MS2 gives orthorhombic Co2 Ir1 Mo1 in Ama2, No. 40 a density of states within about 0.4 eV of the Fermi level of 0.599 states/eV per atom, a spin polarisation near the Fermi level of 12.70 % and a largest spin moment on one atom of 1.193 μB.